Simulation summary

Formula, Space group, System, Theory, Remark, Result
Au1 Pd2 Tl1, P4₂/mmc, at 6 GPa, r2SCAN+rVV10, -, DOS within ~0.4 eV of EF 0.337 states/eV per atom
Cu3 Mo13, Amm2, +1.5% shear strain between [100] and [001], DFT (PBEsol), -, DOS within ~0.4 eV of EF 0.815 states/eV per atom; total energy per atom referenced to zero strain 1.106 meV atom⁻¹; stress in shear 1.599 GPa
Mo1 Nb2 Se8 W1, Pmm2, -, DFT (LDA), -, DOS within ~0.4 eV of EF 0.424 states/eV per atom
Cu7 Pd2 Sn3, Imm2, -, r2SCAN+rVV10, -, DOS within ~0.4 eV of EF 0.300 states/eV per atom
V15Cr, Cmmm, -, DFT (PBEsol), -, DOS within ~0.4 eV of EF 1.537 states/eV per atom
HfV6P4, P-6m2, -, vdW-DF3-opt1, -, DOS within ~0.4 eV of EF 0.861 states/eV per atom
Ag1 Nb1 Sb3 Ta1, I2₁2₁2₁, -, DFT (PBEsol), -, DOS within ~0.4 eV of EF 0.528 states/eV per atom
Cr2 Cu1 Rh1, P4/mmm, -, EV93, -, DOS within ~0.4 eV of EF 1.082 states/eV per atom; maximum site-projected spin moment 1.851 μB
In8 La2 Rh1, P4/mmm, -, DFT (LDA), -, DOS within ~0.4 eV of EF 0.443 states/eV per atom
Al8 Eu2 Ge3 Rh2 Si1, I4mm, at 4 GPa, DFT (PBEsol), -, DOS within ~0.4 eV of EF 0.598 states/eV per atom; maximum site-projected spin moment 6.509 μB
Sc4Ni6SiGe, P-3m1, "+1.6% uniaxial strain along [11-20], other dimensions held", DFT (PBEsol), -, DOS within ~0.4 eV of EF 0.634 states/eV per atom; total energy per atom referenced to zero strain 2.886 meV atom⁻¹; uniaxial stress σ (positive in tension) 4.151 GPa
Cu1 In4 O7, C2/m, at 4 GPa, DFT (r2SCAN), -, DOS within ~0.4 eV of EF 0.076 states/eV per atom
Cr6 Fe1 Pt5, Immm, on the lattice of Cr6FeCo5, DFT (r2SCAN), "doubtful: a control may not isolate what it is meant to, or may not be quite as described", DOS within ~0.4 eV of EF 1.008 states/eV per atom; spin polarization near the Fermi level 28.92 %; maximum site-projected spin moment 1.185 μB
TaGe2, Pnma, -, DFT (PBEsol), -, DOS within ~0.4 eV of EF 0.465 states/eV per atom
pyrite IrO₂, -, at 20 GPa, optB86b-vdW, -, DOS within ~0.4 eV of EF 0.600 states/eV per atom
Nb3Si4C7, R3m, -, DFT (PBEsol), -, DOS within ~0.4 eV of EF 0.369 states/eV per atom
Hf3ZrS5Te3, P3m1, -, hybrid DFT (HSE06), -, DOS within ~0.4 eV of EF 0.162 states/eV per atom
F2 Nb1 O1, P4/mmm, -, AM05, -, DOS within ~0.4 eV of EF 0.468 states/eV per atom
BaLuP2O8, P-3m1, -1% biaxial strain in the (0001) plane, r2SCAN+D4, -, DOS within ~0.4 eV of EF 0.763 states/eV per atom; total energy per atom referenced to zero strain 1.479 meV atom⁻¹; ⟨σ∥⟩ (tension positive) -1.602 GPa
SnPt2SeS2, C2/m, -, DFT (r2SCAN), -, DOS within ~0.4 eV of EF 0.182 states/eV per atom
Ni2 Pd7 Sb1 Sn2, P-3m1, at 4 GPa, DFT (PBEsol), -, DOS within ~0.4 eV of EF 0.520 states/eV per atom
Co2 Ti5, C2/c, at 15 GPa, DFT (LDA), "doubtful: the average over energy may be far from the value at the Fermi level itself, and can even change the other way", DOS within ~0.4 eV of EF 1.081 states/eV per atom
Al2 B2 Ga1 Sb5, R3m, R3m order with 40% unlike pairs, DFT (PBEsol), -, DOS within ~0.4 eV of EF 0.077 states/eV per atom; energy relative to the R3m ordering with 20% unlike pairs 5.214 meV atom⁻¹
B5Al3PSb7, Pmm2, "-2.4% uniaxial strain along [100], other dimensions held", WC, -, DOS within ~0.4 eV of EF 0.097 states/eV per atom